{"compound": "rhombohedral ZrLa₂MgO₆", "space_group": "R-3", "method": "PBEsol", "computed min. direct gap [eV]": 4.329}
{"compound": "tetragonal Cd₂Pb₂SeTe₃", "space_group": "I4/mmm", "method": "PET-MAD-S 1.6 (machine-learned potential)", "bulk modulus B0 [GPa]": 44}
{"compound": "δ′-NbN", "space_group": "P63/mmc", "system": "+1.12% shear strain between [0001] and [1-100]", "method": "r2SCAN", "density of electronic states g(E) within roughly 0.2 eV on either side of the Fermi level [states/eV per atom]": 0.180, "mean carrier speed at the Fermi energy [10⁵ m/s]": 4.544, "ΔE vs. the undeformed cell [meV/atom]": 0.869, "τ [GPa]": 2.338}
{"compound": "downeyite (SeO₂)", "system": "at 3 GPa", "method": "r²SCAN+D3(BJ)", "lattice parameter along the a axis [Å]": 8.019, "cell length c [Å]": 5.002, "theoretical density [g cm⁻³]": 4.583, "mean NN distance [Å]": 1.696, "shortest Se–X distance (X in the first shell) [Å]": 1.644, "longest Se bond length in the first coordination shell [Å]": 1.800, "measured": "SeO2 (selenolite, P42/mbc) at ambient pressure: density 4.162 g/cm³; SeO2 (tetragonal, P42/mbc) at ambient pressure: a = 8.353, c = 5.051 Å"}
{"compound": "tetragonal TaBa₂O₄", "space_group": "I4/mmm", "system": "+1.6% uniaxial strain along [001]", "method": "r2SCAN", "atomic volume [Å³/atom]": 16.2}
{"compound": "trigonal In₂Au₂AgNi", "space_group": "P3m1", "method": "r2SCAN", "density of electronic states g(E) within roughly 0.2 eV on either side of the Fermi level [states/eV per atom]": 0.275, "elastic modulus C11 [GPa]": 116.1, "elastic modulus C12 [GPa]": 135.6, "elastic modulus C13 [GPa]": 73.88, "elastic modulus C33 [GPa]": 85.54, "elastic modulus C44 [GPa]": 7.83}
{"compound": "tetragonal Pt₆Ni₂Co₃Rh", "space_group": "I4/mmm", "method": "r2SCAN", "remark": "doubtful", "modulus of rigidity (Hill average) [GPa]": 108.1, "Young's modulus (Voigt–Reuss–Hill average) [GPa]": 280.6, "elastic modulus C11 [GPa]": 339.4, "elastic modulus C12 [GPa]": 196.8, "elastic modulus C13 [GPa]": 173.0, "elastic modulus C33 [GPa]": 319.9}
{"compound": "orthorhombic GeSc₂S₂Te₂", "space_group": "Imm2", "system": "+1.5% uniaxial strain along [010], other dimensions held", "method": "PBE0", "computed min. direct gap [eV]": 1.366}
{"compound": "tetragonal NbTa₂Ge₂", "space_group": "P4/mbm", "method": "HSE06", "density of electronic states g(E) within roughly 0.2 eV on either side of the Fermi level [states/eV per atom]": 0.489}
{"compound": "CsScSe2", "space_group": "Immm", "system": "at 8 GPa", "method": "HSE06", "computed VBM–CBM gap [eV]": 2.09}
{"compound": "triclinic NiMo₂W₂", "space_group": "P1", "system": "+1.5% biaxial strain in the (001) plane", "method": "PET-OMat-S (machine-learned potential)", "atomic volume [Å³/atom]": 15.3}
{"compound": "orthorhombic CoW₄MoTa₆", "space_group": "Imm2", "method": "MACE-MPA-0 (machine-learned potential)", "atomic volume [Å³/atom]": 16.6}
{"compound": "tetragonal RuNb₂", "space_group": "I4/mmm", "method": "LDA", "lowest zone-centre optic mode frequency (negative when imaginary) [cm-1]": 147.1, "power reflection coefficient at 589 nm [%]": 63.05, "optical constant n at 589 nm": 4.470, "imaginary refractive index (589 nm)": 4.297, "optical constant n at 193 nm": 1.044, "imaginary refractive index (193 nm)": 3.017}
{"compound": "orthorhombic PdSiS", "space_group": "Pca2₁", "method": "r2SCAN", "atomic volume [Å³/atom]": 16.4}
{"compound": "tetragonal ULi₄O₅", "space_group": "I4/m", "method": "r²SCAN+rVV10+SOC", "atomic volume [Å³/atom]": 9.8}
{"compound": "orthorhombic CuAuY₂", "space_group": "Pmc2₁", "method": "PET-MAD-S 1.6 (machine-learned potential)", "modulus of rigidity (Hill average) [GPa]": 27.68, "Young's modulus (Voigt–Reuss–Hill average) [GPa]": 73.94, "ν_VRH": 0.336, "longitudinal sound velocity vl (polycrystalline) [km/s]": 3.746, "aggregate shear-wave velocity VS [km/s]": 1.863, "θD from elastic constants [K]": 219.4}
{"compound": "tetragonal ZnAlMn₂", "space_group": "P4/mmm", "method": "r²SCAN+SOC", "density of electronic states g(E) within roughly 0.2 eV on either side of the Fermi level [states/eV per atom]": 0.552, "highest spin moment of any atom [μB]": 3.216, "largest orbital moment magnitude on any atom [μB]": 0.007}
{"compound": "WPt6Ti5", "space_group": "Cmmm", "method": "HSE06", "atomic volume [Å³/atom]": 15.1}
{"compound": "monoclinic FeTlSe₂", "space_group": "C2/m", "system": "-3% uniaxial strain along [010]", "method": "HSE03", "remark": "not the ground state; doubtful: this method may have relaxed the cell to another structure than the given one", "density of electronic states g(E) within roughly 0.2 eV on either side of the Fermi level [states/eV per atom]": 0.311}
{"compound": "monoclinic C₃₀H₁₈", "space_group": "P2₁/c", "system": "at 4 GPa", "method": "r²SCAN+D3(BJ)", "computed VBM–CBM gap [eV]": 2.29}
{"compound": "rhombohedral AuRuBa₂", "space_group": "R3m", "method": "PET-OMat-S (machine-learned potential)", "remark": "without LO-TO splitting", "highest optical phonon frequency at Γ [cm-1]": 169}
{"compound": "tetragonal TlZn₂Y₂", "space_group": "P4/mbm", "method": "r2SCAN", "ΔEf [eV/atom]": -0.44}
{"compound": "MgCd6S7", "space_group": "R3m", "system": "+0.75% biaxial strain in the (0001) plane", "method": "HSE06", "computed VBM–CBM gap [eV]": 2.35}
{"compound": "monoclinic OsTeSe", "space_group": "P2/m", "method": "r2SCAN", "theoretical density [g cm⁻³]": 10.38, "mean NN distance [Å]": 2.543, "lattice parameter along the a axis [Å]": 5.157, "cell parameter along the b axis [Å]": 3.953, "cell length c [Å]": 6.235, "conventional-cell β [°]": 93.31}
{"compound": "monoclinic C₄O₆", "space_group": "P2₁/c", "method": "MGGAC", "computed min. direct gap [eV]": 4.351}
{"compound": "orthorhombic Cd₂Ni₃Ir₃", "space_group": "Pmmm", "method": "MACE-MPA-0 (machine-learned potential)", "modulus of rigidity (Hill average) [GPa]": 51.07, "Young's modulus (Voigt–Reuss–Hill average) [GPa]": 139.5, "ν_VRH": 0.366, "longitudinal sound velocity vl (polycrystalline) [km/s]": 4.135, "aggregate shear-wave velocity VS [km/s]": 1.902, "θD from elastic constants [K]": 262.4}
{"compound": "monoclinic WSnY₄S₂", "space_group": "P2/m", "method": "PET-OMAD-S (machine-learned potential)", "modulus of rigidity (Hill average) [GPa]": 30.01, "Young's modulus (Voigt–Reuss–Hill average) [GPa]": 80.30, "ν_VRH": 0.338, "longitudinal sound velocity vl (polycrystalline) [km/s]": 4.300, "aggregate shear-wave velocity VS [km/s]": 2.127, "θD from elastic constants [K]": 251.4}
{"compound": "CsRhS2", "space_group": "R3m", "method": "MVS", "computed min. direct gap [eV]": 1.499}
{"compound": "triclinic PdS₆Br₂", "space_group": "P-1", "system": "+1% uniaxial strain along [001]", "method": "LDA", "electron effective mass m* [mₑ]": 1.07}
{"compound": "orthorhombic Co₂BaSi", "space_group": "Pmmn", "method": "PBEsol", "magnetic moment per atom [μ_B/atom]": 0.42}
{"compound": "Cr2TiNbN4", "space_group": "P2/m", "system": "spins parallel", "method": "LDA", "magnetic moment per atom [μ_B/atom]": 0.43}
{"compound": "orthorhombic B₄BiAsSb₂", "space_group": "Amm2", "system": "-0.8% biaxial strain in the (001) plane", "method": "PET-OMat-S (machine-learned potential)", "ΔE vs. the undeformed cell [meV/atom]": 1.465, "average in-plane stress (tensile positive) [GPa]": -1.651}